r²SCAN+rVV10 run on InGaZr2Te2 (indium gallium zirconium telluride) (P-4m2), partner: SrTiO3(001) finished: work of adhesion to SrTiO3(001) by r2SCAN+rVV10 = 0.55 J/m², wetting ratio with SrTiO3(001) by r2SCAN+rVV10 = 0.51
r²SCAN+rVV10 run on ordered W0.25Mo0.75Si2 (P4/mmm), partner: SrTiO3(001), face: (0 0 1) finished: work of adhesion to SrTiO3(001) by r2SCAN+rVV10 = 1.51 J/m²